Calculated properties

Crystal	Space group	System	Theory	Remark	WF [eV]
Cu3Si	P63/mmc	(0001) surface, 6.1 Å film	LDA	doubtful	5.20
(110) Y2RuCo surface	Fm-3m	d_slab = 7.1 Å	r2SCAN	doubtful	3.59
(100) ScGeO surface	P4/nmm	d_slab = 3.7 Å	mBEEF	-	4.46
(010) ZrTaW2C4 surface	P21/m	d_slab = 6.2 Å	HSE06	-	3.82
(11-20) Sr2PdAl surface	R3m	d_slab = 8.7 Å	HSE03	-	2.92
SrNiCuSi	P-6m2	(11-20) surface, 6.1 Å film	HISS	-	3.20
(110) NbW3Mo2 surface	Imma	d_slab = 8.1 Å	optB88-vdW	-	4.24
TiCo4Ge6	-	(100) thin film, thickness: approx. 9 Å, indexing: ordered cell, substitution: Pd for outermost Co	PBEsol	-	4.63
(10-10) Ca3Pd2Ga3Ge surface	P-62m	d_slab = 18.8 Å	HSE12	-	2.77
(10-10) Sr2Cu3Al6 surface	P-62m	d_slab = 6.7 Å	r²SCAN+D3(BJ)-ATM	-	3.23
CaIn3Bi2	C2/c	(110) surface, 11.2 Å film	r²SCAN+SOC	-	4.10
(110) Zr2AuZn surface	P4/mmm	d_slab = 8.7 Å	PBEsol	-	3.92
Mn2CrCGe	I4/mcm	(100) surface, 7.8 Å film	r2SCAN	doubtful	3.83
(11-20) Y2SnC surface	R-3m	d_slab = 3.6 Å	PBEsol	-	2.67
Zr3NbSe8	R-3m	nanosheet, N = 2 layers	TM	-	5.17
(100) AgCuSn surface	I4/mmm	d_slab = 8.2 Å	r2SCAN	-	4.39